First-principles data

Co(CH₂CHCH₂)(CO)₃* + O* → Co(CH₂CHCH)(CO)₃* + OH* on Co(0001) was studied in harmonic transition-state theory on optB88-vdW//rev-vdW-DF2 (remark: the same calculation in rev-vdW-DF2 missed its lab check on barriers; a ligand is bound by another atom than usual), where its 200 °C forward rate constant per site at unit coverages, log10(k/s⁻¹) equals 1.1, its 300 °C forward rate constant per site at unit coverages, log10(k/s⁻¹) equals 3.3 and its 400 °C forward rate constant per site at unit coverages, log10(k/s⁻¹) equals 4.8. Within RPBE ΔSCF on r²SCAN+rVV10 geometries, a surface N atom (bonded to 3 Ti, and to Al of the adsorbate; level with the adsorbate-free surface's top heavy atom) beside intact adsorbed AlMe2Cl on TiN(111), with a full layer of NH in the places of the next N (coverage 1.08 per nm²) (remark: its lab check passed, but had no case like this; an idealized termination; a bond of the surface opens) is found to have a binding energy of the N 1s photoemission line (zero at the Fermi level, calibrated using one measured line) of 395.87 eV and a N 1s binding energy shift relative to the substrate peak of -1.35 eV. Within DFT-r2SCAN, Zr interstitial at the 30° Shockley partial dislocation in silicon [Fd3̄m, no. 227] (Burgers vector 1/6⟨112⟩, line along ⟨110⟩, glide plane (111), core structure: glide set, with its core atoms paired along the line, one defect per 15.4 Å of line) is found to have a dNN(Zr), bulk, q = +1 of 2.52 angstrom, a q_Löwdin(Zr), bulk, defect charge +1 of 0.15 e and a m_Hirshfeld(Zr) in the bulk, q = +1 of 0.88 Bohr magnetons. Scandium at the gallium position (Sc(Ga)) in Al₃GaP₄ [P4̄3m, no. 215] (chemically ordered alloy) was studied in DD-RSH-CAM, where its nearest-neighbour distance dNN of Sc (neighbour: P), charge 0 equals 2.52 angstrom and its off-center displacement of Sc (charge state 0) equals 0.01 angstrom.